Simulation summary

compound  space group  case  functional  remark  result
amorphous Al2O3 with 7.2 OH per nm²  -  reaction O-[C4H12NSi]* + MoCp2H2 → O-MoH(C5H5)2* + [C4H12NSi]H (MoCp2H2 = bis(cyclopentadienyl)dihydridomolybdenum) at a full inhibitor layer of bis(dimethylamino)dimethylsilane (bound by SiMe2(NMe2)2 + H* → SiC4H12N* + C2H7N; 1.8 per nm²), less one molecule per cell,, 1.11 nm² cell  HSE06-D3(BJ)//r²SCAN+rVV10  not checked against measurements; from a constrained structure, not a true saddle; one patch of a glass that a learned potential made; the slab has a lower form  transition-state energy (relative to the separated reactants) 2.19 eV; activation barrier (from the adsorbed state) 3.43 eV
decomposition of adsorbed CHCCCHCHC to adsorbed CHCHCCCH and adsorbed atomic carbon on Ni/Si-terminated NiSi(111)  -  -  harmonic transition-state theory on optB88-vdW//rev-vdW-DF2  the same calculation in rev-vdW-DF2 missed its lab check on barriers; the surface itself rearranges  log10 of the backward rate constant in s⁻¹ (300 °C, per site at unit coverages) 1.9
monoclinic TaS3  P21/m  r2SCAN structure, axes b < a < c  HSE06 + Boltzmann transport with a constant mean free path  the same calculation in r2SCAN missed its lab check; without dispersion, so weakly bound layers or chains may lie too far apart; a component's sign depends on the scattering that is assumed; so anisotropic that a polycrystal's value can lie far from the mean; numerically unsure, as it hardly conducts in one direction  ordinary weak-field Hall coefficient at 295 K (negative if electron-like) (averaged over directions) -28.7 ×10⁻¹⁰ m³/C
Au_6 on Ru(0001)-(2×2)-O (0.25 ML, hcp sites)  -  lowest form found, unreacted with the surface  r²SCAN+rVV10  this method missed its lab check; a larger cell may hold a lower, longer shape; the slab's magnetism may be an artefact  binding energy per atom against isolated adatoms (positive if bound) 0.22 eV; energy to detach one atom as an isolated adatom 0.34 eV; energy per atom relative to the bulk metal 0.38 eV; binding energy per atom against free atoms (positive if bound) 3.44 eV; energy to split into adsorbed clusters of 4 and 2 atoms 0.41 eV; energy to split into adsorbed clusters of 3 and 3 atoms 0.43 eV
SiH3(NMe2) adsorbed on Mo(110), with half a layer of O in threefold hollows (2×1)  -  coverage 0.89 per nm², reacted: split into SiC2H8N (on Mo and O) and H (on Mo), 1 Si-H bond opened  rev-vdW-DF2  not checked against measurements; other products may be lower  reactive adsorption energy from the gas (negative if exothermic) -1.75 eV
clean NiAl(110)  -  C atom (bonded to H and 2 C; one of 3 alike) of intact adsorbed pyridine, coverage 1.08 per nm²  r²SCAN ΔSCF on r²SCAN+rVV10 geometries  not checked against measurements  initial-state part of the C 1s shift (relative to C bonded to H and 2 C in gaseous pyridine, 1.39 and 1.39 Å from its heavy neighbours, after adding the adsorbate-free surface's work function) 1.83 eV
single Mo adatom on Cu(100) with Mg in a quarter of its top layer  -  -  transition-state theory on r²SCAN+rVV10  not checked against measurements; the adatom is metastable, as it's lower once it enters or rearranges the surface; the added element's arrangement is assumed; the prefactor is assumed, and may be tenfold off  rate per path of exchange with a surface atom (25 °C) 1.1 s⁻¹; rate per path of exchange with a surface atom (100 °C) 340 s⁻¹; rate per path of exchange with a surface atom (250 °C) 240000 s⁻¹; rate per path of exchange with a surface atom (400 °C) 9.1e+06 s⁻¹
bare tungsten(110)  -  reaction [I]* + HfCl4 → Cl* + [I]HfCl3* at a full inhibitor layer of iodoethane (bound by EtI → C2H4* + I* + ½ H2; 2.7 per nm²), less one molecule per cell,, 1.48 nm² cell  r²SCAN+rVV10  not checked against measurements; the reference layer relaxed to a lower form  transition-state energy (relative to the separated reactants) -1.52 eV; activation barrier (from the adsorbed state) 0.49 eV; reaction energy (from the separated reactants to the adsorbed products) -2.31 eV; reaction energy (from the separated reactants to the separated products) 1.29 eV
gas-phase dissociative ionization e⁻ + AlMe2(iBu) → AlMe(iBu) + CH3⁺ + 2 e⁻  -  -  CCSD(T)//ωB97X-D3(BJ)  not checked against measurements  thermochemical threshold energy at 0 K 13.35 eV
low-density a-InGaZnO4 model with ρ = 4.75 g·cm⁻³  -  In atom (with a share of the trapped electrons; neighbours O at 2.11 and 2.21 Å; nearest metal Zn at 2.66 Å; 2.28 Å from the defect) at an O vacancy holding one H (charge -1; as H on metal; the missing O was bonded to 2 In and 1 Zn; nearest metals Zn at 1.8 Å, In at 2.3 Å, In at 2.3 Å, Ga at 3.2 Å and Ga at 3.7 Å)  HSE06 on r²SCAN geometries  such values missed their lab check, which had only other elements; a learned potential made the glass; metals trap two of the electrons, and in HSE06 such forms are almost never as stable as charge +1  quadrupole coupling C_Q of ¹¹⁵In 419 MHz; field-gradient asymmetry η 0.59
ferroelectric o-phase (Pca21) HfO2 (001) layer between two grounded Mo (110) contacts  -  6 cation planes thick, bcc Mo strained to fit the film, abrupt single-domain model, polarization counted from cubic fluorite  PBEsol on r²SCAN+rVV10 geometries  not checked against measurements; the film is so thin that its interfaces distort its middle  out-of-plane electric field in the film (negative if it opposes the polarization) 1.5 MV/cm
acid-promoted hydrolysis of the Si–C linkage in Si(OH)3–C(SiH3)3 (model compound for SiC or SiCO) with aqueous H3O⁺  -  3 further explicit waters, etchant at 1 mol/L, an alternative to the lowest path found, direct path with no adduct  r²SCAN-D4/SMD//B3LYP-D4  this method missed its lab check; probably too high, as the hydronium must stay beside the bond  Gibbs energy barrier at 25 °C (largest rise from the reactants or any minimum reached first) 165.2 kJ/mol
a-HfO2 slab with 6.7 surface OH per nm²  -  reaction O-H* + AlMe2(OiPr) → O-AlMe(OiPr)* + CH4 (AlMe2(OiPr) = isopropoxodimethylaluminium), 1.19 nm² cell, gas at 10 Pa  transition-state theory on optB88-vdW//r²SCAN+rVV10  r2SCAN+rVV10 missed its lab check on sticking probabilities; includes a rearrangement of the surface; one patch of a glass that a learned potential made; with estimated vibrations  log10 of the net rate per site in s⁻¹, ignoring competing reactions (150 °C) 2.6; log10 of the net rate per site in s⁻¹, ignoring competing reactions (250 °C) 4.1; log10 of the net rate per site in s⁻¹, ignoring competing reactions (350 °C) 4.3; log10 of the net rate per site in s⁻¹, ignoring competing reactions (450 °C) 4.3
YCl3 + Si2H6 → YHCl2 + SiH3SiH2Cl (gas-phase ligand exchange)  -  -  collision-limit rate theory on PW6B95-D3(BJ)//ωB97X-D3(BJ)  not checked against measurements; no saddle was found, and the real rate may be far lower  log10 of an upper bound on the rate constant in cm³ molecule⁻¹ s⁻¹ (100 °C, high-pressure limit) -28.7; log10 of an upper bound on the rate constant in cm³ molecule⁻¹ s⁻¹ (200 °C, high-pressure limit) -24.3; log10 of an upper bound on the rate constant in cm³ molecule⁻¹ s⁻¹ (300 °C, high-pressure limit) -21.3; log10 of an upper bound on the rate constant in cm³ molecule⁻¹ s⁻¹ (400 °C, high-pressure limit) -19.3
TiN(111), with a full layer of O in the places of the next N, after adsorbing 12.9 Cl per nm²  -  reaction HCl(g) → Cl(surface) + 1/2 H2(g), 0.93 nm² cell  rev-vdW-DF2//r²SCAN+rVV10  not checked against measurements; a rebuilt layer, which a real surface needn't reach  mean reaction energy (from zero up to this coverage) -0.31 eV
the reaction 3 Mo(CO)6(g) + 2 SiH2Cl2(g) → Mo3Si(s) + SiCl4(g) + 18 CO(g) + 2 H2(g)  -  -  RPBE//rev-vdW-DF2  this method missed its lab check, putting depositions too far uphill  electronic reaction energy 12.49 eV; reaction free energy with each gas at 1 bar (200 °C) 0.87 eV; reaction free energy with each gas at 1 bar (300 °C) -1.33 eV; reaction free energy with each gas at 1 bar (400 °C) -3.50 eV
AlN(10-10), with one OH on each top Al and one H on each top N, after adsorbing 4.3 HF per nm²  -  0.93 nm² cell  HSE06//r²SCAN+rVV10  a rebuilt layer, which a real surface needn't reach; the starting surface has a lower form  highest occupied level of the slab's upper half (relative to vacuum) -5.90 eV; lowest unoccupied level of the slab's upper half (relative to vacuum) -0.82 eV
aqueous cleavage of the Si-N bond of Si(NH2)-NH at a corner of the cage Si4(NH)6, whose other corners bear H (a cluster model of silicon nitride) by water  -  3 further explicit waters, in pure water, associative path  r²SCAN-D4/SMD//B3LYP-D4  this method missed its lab check  Gibbs energy of the reactant complex relative to the separated reactants (25 °C) 2.2 kJ/mol; Gibbs energy of the first transition state relative to the separated reactants (Si-O forms and H transfer, 25 °C) 68.4 kJ/mol; Gibbs energy of the intermediate relative to the separated reactants (adduct, 25 °C) 25.8 kJ/mol; Gibbs energy of the second transition state relative to the separated reactants (Si-N breaks, 25 °C) 33.9 kJ/mol; Gibbs energy of the product complex relative to the separated reactants (25 °C) -100.2 kJ/mol
quartz-type GeO2  -  F atom occupying an O lattice site adjacent to an interstitial H atom, in its lowest form at each charge  hybrid DFT (HSE06)  the pair may not be bound; energies and stresses disagree on it; not checked against measurements  pressure coefficient of the transition level's height above the valence band (+2/0) 58 meV/GPa; pressure coefficient of the transition level's depth below the conduction band (+2/0) -2 meV/GPa
Al(C2H5)2I adspecies on the Al termination of Al3Ta(110)  -  -  rev-vdW-DF2  some starts fell apart, so it may be short-lived  Al-I bond length within the adsorbate 2.82 Å
(111) CaF2 surface  -  reaction Ca(CH3)* + F* + CH4(g) → Ca(CH3)2* + HF(g) at a top Ca atom (originally bonded to 7 F), 1.52 nm² cell  ωB97M-V//r²SCAN+rVV10  not checked against measurements  reaction energy of the ligand's uptake 3.15 eV
gas-phase ion-pair formation e⁻ + SiH(NsBu2) → Si(NsBu2)⁺ + H⁻ + e⁻  -  -  B2GP-PLYP-D3(BJ)//ωB97X-D3(BJ)  not checked against measurements  thermochemical threshold energy at 0 K 8.39 eV
Fe-substituted polar orthorhombic ZrO2 with Fe on 12.5% of cation sites and 3.12% of the O sites vacant to compensate it  -  stress-free, one quasi-random Zr28Fe4O62 cell, uniform polarization reversal with the polar and spacer layers swapping roles  DFT (PBEsol)  not checked against measurements  switching barrier 57.1 meV per formula unit; energy of the reversed state relative to the start, with the dopants left in place 46.2 meV per formula unit; spontaneous polarization (half the charge switched along c) 43.8 μC/cm²
α-quartz SiO2  -  Mg atom occupying a Si lattice site, charge -2, C2 symmetry, atom: the defect's Mg, with 4 O as neighbours  RPBE at r²SCAN's lattice  -  single-atom (Einstein) wavenumber (stiffest axis, with all other atoms held) 452 cm-1
(0001)-oriented β-Si3N4 with surface concentrations of 6.0 × 10¹⁴ NH2/cm² and 6.0 × 10¹⁴ NH/cm²  -  Cl atom (bonded to Nb; accepting 2 H bonds from N; one of 5 alike) of intact adsorbed NbCl5, coverage 0.67 per nm²  PBEsol ΔSCF on r²SCAN+rVV10 geometries  not checked against measurements; less sure, as electrons probably drifted into a level that the hole pulls down  core-level Cl 2p3/2 binding-energy shift (relative to Cl bonded to Nb in gaseous NbCl5, 2.32 Å from its heavy neighbour) -2.46 eV
180° domain wall on the (100) plane of Pca2_1 ZrO2  -  with the tetragonal pattern kept and the polar layers in register, at +1% biaxial strain across the polar axis  r²SCAN+rVV10  -  mean bond length of Zr (inside a domain) 2.170 Å; mean bond length of Zr (at the wall) 2.168 Å; mean bond length of Zr (at the moving wall's transition state) 2.181 Å
Al(CH3CH(CH2)CH3)2 adsorbed on Al/Sc-terminated Al3Sc(111)  -  -  optB88-vdW//rev-vdW-DF2  the same calculation in rev-vdW-DF2 missed its lab check  formation energy (against Al(s), CH4(g) and H2(g)) 3.53 eV
monocation [YF(OH)(H2O)6]⁺ in water solution  -  dodecahedral, singlet  ωB97M-V/SMD//B3LYP-D4 with no outer waters  -  HOMO energy -10.260 eV; LUMO energy (may be a diffuse state) 0.404 eV; continuum solvation energy -419.2 kJ/mol; dipole moment (about the center of mass) 12.08 D
scandium aluminum nitride ScAl7N8  Cm, #8  interstitial W atom, an ordered alloy, in the growth that favours it most, with chemical potentials relative to the elements of 0 eV for W  r²SCAN with HSE06 band edges  a lower state may be missing; not checked against measurements  formation energy with Fermi level at valence band top (charge +2) 3.00 eV; formation energy with Fermi level at valence band top (charge +1) 5.96 eV; formation energy with Fermi level at valence band top (charge 0) 10.18 eV; formation energy with Fermi level in mid gap 8.35 eV
non-crystalline In-Ga oxide of metal composition In:Ga = 1:5  -  O atom (bonded to 1 In and 2 Ga; 3.10 Å from the defect) at an O vacancy (charge 0; the missing O was bonded to 4 Ga; nearest metals Ga at 1.3 Å, Ga at 1.6 Å, Ga at 2.3 Å, Ga at 2.3 Å and Ga at 3.4 Å)  HSE06 on r²SCAN geometries  such values missed their lab check; a learned potential made the glass  quadrupole coupling C_Q of ¹⁷O 5.67 MHz
lutetium thallium carbide Lu3TlC  Pm-3m, #221  r2SCAN structure  HSE06 + Boltzmann transport with a constant relaxation time  the same calculation in r2SCAN missed its lab check on Hall coefficients for a constant mean free path; its Fermi surface is small, so slight doping could change this greatly  ordinary weak-field Hall coefficient at 295 K (negative if electron-like) -109 ×10⁻¹⁰ m³/C
monolayer CuInP2S6 in the CuInP2S6-type structure  -  at +4% biaxial strain, in a form with the mobile ion in the middle plane, moved towards the other metal, on the polar form's lattice  r²SCAN+rVV10  not checked against measurements  energy relative to the polar form 247.86 meV per 10-atom cell